Calculations on Cs2Y2NpS6 in C2/m with r²SCAN+rVV10 yield a m_e* (DOS) of 7.4 m_e, a conduction-band effective DOS at 300 K of 5e+20 cm^-3, an energy offset of the next same-spin conduction band of 0.00 eV, a hole effective mass m_h* of 7.6 m_e, a hole DOS mass m_dh of 8.6 m_e and an effective valence band density of states (300 K) of 6.3e+20 cm^-3.
With r²SCAN+rVV10, we obtain for Ra2CuO2Cl in R-3m a m_e* (DOS) of 0.58 m_e, a conduction-band effective DOS at 300 K of 1.1e+19 cm^-3, an energy separation to the next conduction band of 1.41 eV, a hole effective mass m_h* of 10 m_e, a hole DOS mass m_dh of 18 m_e and an effective valence band density of states (300 K) of 2e+21 cm^-3.
Calculations on Rb3Sm2YTe6 in C2/m with r²SCAN+rVV10 yield a m_e* (DOS) of 1.3 m_e, a conduction-band effective DOS at 300 K of 3.9e+19 cm^-3, an energy separation to the next conduction band of 0.22 eV, a hole effective mass m_h* of 0.54 m_e, a hole DOS mass m_dh of 1.1 m_e and an effective valence band density of states (300 K) of 2.7e+19 cm^-3.
Calculations on RaCN2 in R-3m with r2SCAN meta-GGA yield a m_e* (DOS) of 0.53 m_e, a conduction-band effective DOS at 300 K of 9.5e+18 cm^-3, an energy separation to the next conduction band of 3.12 eV, a hole effective mass m_h* of 1.4 m_e, a hole DOS mass m_dh of 4.4 m_e and an effective valence band density of states (300 K) of 2.3e+20 cm^-3.
Calculations on Cs3Sc3PaSe8 in R-3m with r²SCAN+rVV10 yield a m_e* (DOS) of 0.66 m_e, a conduction-band effective DOS at 300 K of 1.3e+19 cm^-3, an energy offset of the next same-spin conduction band of 0.15 eV, a hole DOS mass m_dh of 15 m_e, an effective valence band density of states (300 K) of 1.4e+21 cm^-3 and an energy offset ΔE to the next same-spin valence band of 1.56 eV.
Calculations on rubidium hexafluorobromate in R-3m with r2SCAN meta-GGA yield a m_e* (DOS) of 21 m_e, a conduction-band effective DOS at 300 K of 2.4e+21 cm^-3, an energy separation to the next conduction band of 0.00 eV, a hole effective mass m_h* of 6.2 m_e, a hole DOS mass m_dh of 9.7 m_e and an effective valence band density of states (300 K) of 7.6e+20 cm^-3.
Calculations on YbHAt in P4/nmm with r²SCAN+rVV10 yield a m_e* (DOS) of 0.75 m_e, a conduction-band effective DOS at 300 K of 1.6e+19 cm^-3, an energy separation to the next conduction band of 0.00 eV and a valence-band separation E_v1 − E_v2 of 0.00 eV.
Calculations on C11H15N5O3S in P2_1 with r²SCAN+rVV10 yield a m_e* (DOS) of 9.4 m_e, a conduction-band effective DOS at 300 K of 7.2e+20 cm^-3, an energy separation to the next conduction band of 0.00 eV, a hole effective mass m_h* of 16 m_e, a hole DOS mass m_dh of 10 m_e and an effective valence band density of states (300 K) of 7.9e+20 cm^-3.
With r2SCAN meta-GGA, we obtain for BaPdO3 in P6_3mc a m_e* (DOS) of 6.6 m_e, a conduction-band effective DOS at 300 K of 4.2e+20 cm^-3, an energy separation to the next conduction band of 0.00 eV, a hole effective mass m_h* of 3.8 m_e, a hole DOS mass m_dh of 12 m_e and an effective valence band density of states (300 K) of 1e+21 cm^-3.
Calculations on CaRuF5 in P2_1/c with r2SCAN meta-GGA yield a m_e* (DOS) of 34 m_e, a conduction-band effective DOS at 300 K of 5e+21 cm^-3, an energy offset of the next same-spin conduction band of 0.00 eV, a hole effective mass m_h* of 8.3 m_e, a hole DOS mass m_dh of 16 m_e and an effective valence band density of states (300 K) of 1.6e+21 cm^-3.
Calculations on calcium metaborate-I with r2SCAN meta-GGA yield a m_e* (DOS) of 0.54 m_e, a conduction-band effective DOS at 300 K of 1e+19 cm^-3, an energy separation to the next conduction band of 0.60 eV, a hole effective mass m_h* of 3.0 m_e, a hole DOS mass m_dh of 4.5 m_e and an effective valence band density of states (300 K) of 2.4e+20 cm^-3.
With r²SCAN+rVV10, we obtain for Fr2PtI6 in Fm-3m a m_e* (DOS) of 0.79 m_e, a conduction-band effective DOS at 300 K of 1.8e+19 cm^-3, an energy separation to the next conduction band of 1.07 eV, a hole effective mass m_h* of 1.2 m_e, a hole DOS mass m_dh of 4.6 m_e and an effective valence band density of states (300 K) of 2.5e+20 cm^-3.
Calculations on YCu3Te3 in R-3 with r2SCAN meta-GGA yield a m_e* (DOS) of 2.1 m_e, a conduction-band effective DOS at 300 K of 7.7e+19 cm^-3, an energy separation to the next conduction band of 0.14 eV, a hole effective mass m_h* of 0.39 m_e, a hole DOS mass m_dh of 0.74 m_e and an effective valence band density of states (300 K) of 1.6e+19 cm^-3.
Calculations on NaBa3US6 in R-3c with r²SCAN+rVV10 yield a m_e* (DOS) of 8.2 m_e, a conduction-band effective DOS at 300 K of 5.8e+20 cm^-3, an energy offset of the next same-spin conduction band of 0.00 eV, a hole DOS mass m_dh of 25 m_e, an effective valence band density of states (300 K) of 3.1e+21 cm^-3 and an energy offset ΔE to the next same-spin valence band of 0.47 eV.
With r²SCAN+U, we obtain for Rb3Li2UBr9 in P-3m1 a m_e* (DOS) of 5.8 m_e, a conduction-band effective DOS at 300 K of 3.5e+20 cm^-3, an energy offset of the next same-spin conduction band of 0.00 eV, a separation between the spin-up and spin-down conduction band minima of 1.03 eV, a hole effective mass m_h* of 3.6 m_e and a hole DOS mass m_dh of 1.7 m_e.
With r2SCAN meta-GGA, we obtain for Ba2(O2)F2 in C2/m a m_e* (DOS) of 2.9 m_e, a conduction-band effective DOS at 300 K of 1.2e+20 cm^-3, an energy separation to the next conduction band of 0.81 eV, a hole effective mass m_h* of 8.2 m_e, a hole DOS mass m_dh of 16 m_e and an effective valence band density of states (300 K) of 1.6e+21 cm^-3.